Calculated properties

When orthorhombic Ba$_3$TeS$_2$ (No. 71) is calculated with r²SCAN+SOC, the depth of the split-off band below the valence-band maximum is 0.52 eV, the valence-band spin splitting is 0.00 meV, the α (VB spin splitting) is 0.00 eV Å, the spin splitting Δ$_{CB}$ is 0.00 meV and the linear spin-splitting coefficient of the conduction band is 0.00 eV Å.
When orthorhombic ScZrAg$_6$ (No. 25) is calculated with r²SCAN, the elastic stiffness C11 is 193 GPa, the elastic stiffness C12 is 69.8 GPa, the elastic stiffness C13 is 63.1 GPa, the elastic stiffness C22 is 154 GPa, the elastic stiffness C23 is 94.1 GPa and the elastic stiffness C33 is 179 GPa.
We ran r²SCAN on KLiSiAs2 (C2/m) and found that its 3p orbital population per K atom (occupied states) is 6.0, its DOS-weighted average of E − E$_{VBM}$ over occupied K 3p states is -15.15 eV, its 3p orbital population per Si atom (occupied states) is 2.5, its 4s orbital population per As atom (occupied states) is 1.6, its DOS-weighted average of E − E$_{VBM}$ over occupied As 4s states is -10.83 eV and its 4p orbital population per As atom (occupied states) is 4.1.
We ran r²SCAN+U shifted to the HSE06 gap on monoclinic Co$_3$OF$_5$ (No. 8) and found that its n(0) is 1.81, its high-frequency relative permittivity is 3.28, its real part of the complex refractive index at 589 nm is 1.93, its birefringence in the long-wavelength limit is 0.459, its refractive-index anisotropy at 589 nm is 0.663 and its direct optical absorption onset E$_{onset}$ at 1 μm⁻¹ is 2.69 eV.
When Ag2MgGaF7 (Imma) is calculated with r²SCAN, the hole effective mass along [010] is 26 m_e and the hole effective mass along a is 32 m_e.
When monoclinic SrBiCoRuO$_6$ (No. 7) is calculated with r²SCAN+U, the effective mass of holes at 14° to the ab-plane normal is 4.7 m_e, the hole effective mass along [010] is 6.4 m_e and the effective mass of holes at 14° to the a-axis is 7.7 m_e.
We ran r²SCAN on triclinic Na$_4$WO$_5$ (No. 2) and found that its V$_{zz}$ at the W nucleus is -30.0 ×10²¹ V/m² and its asymmetry parameter of the electric field gradient at W is 0.38.
We ran r²SCAN on Co2PdPt4Cu (P4mm) and found that its V$_{zz}$ at the Pd nucleus is -0.54 ×10²¹ V/m², its asymmetry parameter of the electric field gradient at Pd is 0.00, its Pd NQCC (absolute value) is 8.66 MHz, its frequency of the uppermost Pd NQR line is 2.60 MHz, its V$_{zz}$ at the Cu nucleus is -0.41 ×10²¹ V/m² and its asymmetry parameter of the electric field gradient at Cu is 0.00.
We ran r²SCAN on hexagonal YPdAs (No. 189) and found that its ε$_2$ at 0.5 eV excluding the intraband (Drude) term is 12, its ε$_2$ at 0.75 eV excluding the intraband (Drude) term is 8.7, its ε$_2$ at 1 eV excluding the intraband (Drude) term is 9.9, its ε$_2$ at 1.25 eV excluding the intraband (Drude) term is 11, its ε$_2$ at 1.5 eV excluding the intraband (Drude) term is 13 and its ε$_2$ at 2 eV excluding the intraband (Drude) term is 16.
We ran r²SCAN on orthorhombic Sr$_6$CaMg$_5$ (No. 65) and found that its first-neighbor distance r(Sr–Mg) is 3.58 Å and its first-neighbor distance r(Sr–Ca) is 3.79 Å.
When hexagonal TaNbGaC (No. 187) is calculated with r²SCAN, the absorption cross section per unit volume of a small sphere in water from 400 to 700 nm is 11 μm²/μm³ and the absorption cross section per unit volume of a small sphere in water from 700 to 1350 nm is 5.9 μm²/μm³.
When orthorhombic CaPdGa$_2$ (No. 63) is calculated with r²SCAN, the width of the photon-energy range with hyperbolic dispersion is 0.00 eV and the average interband contribution to Im(ε) in the 800–2500 nm range is 29.